Calculated properties

ωB97X-D3(BJ) predicts that the saddle point for the gas-phase SiHCl$_{2}$CH$_{3}$ + HCl → SiHCl$_{3}$ + CH$_{4}$ protonolysis reaction (on the singlet potential energy surface) has a H-C distance (forming bond) of 1.25 Å and a H-C Mayer bond order (forming bond) of 0.48. ωB97X-D3(BJ) predicts that the reactant complex of the gas-phase protolysis Ga(C2H5)(NH2)2 + NH3 → Ga(NH2)3 + C2H6 (singlet) has a H-C distance (bond that the reaction forms) of 3.28 Å and a H-C Mayer bond order (bond that the reaction forms) of 0.00. ωB97X-D3(BJ) gives the gas-phase silyl-transfer TS leading from the reactants W(CH$_{3}$)$_{6}$ and SiH$_{4}$ to the products W(SiH$_{3}$)(CH$_{3}$)$_{5}$ and CH$_{4}$ (on the singlet potential energy surface) a H-C distance (forming bond) of 1.56 Å and a H-C Mayer bond order (forming bond) of 0.27. ωB97X-D3(BJ) predicts that the transition state of the gas-phase protolysis Ti(CH3)2Cp2 + CH3OH → Ti(CH3O)(CH3)Cp2 + CH4 (on the singlet potential energy surface) has a H-C distance (forming bond) of 1.44 Å and a H-C Mayer bond order (forming bond) of 0.43. ωB97X-D3(BJ) predicts that the saddle point for the gas-phase Mo(CH$_{2}$CHCH$_{2}$)$_{4}$ + CH$_{3}$OH → Mo(CH$_{2}$CHCH$_{2}$)$_{3}$(CH$_{3}$O) + CH$_{3}$CHCH$_{2}$ protonolysis reaction (on the singlet potential energy surface) has a H-C distance (forming bond) of 1.33 Å and a H-C Mayer bond order (forming bond) of 0.60.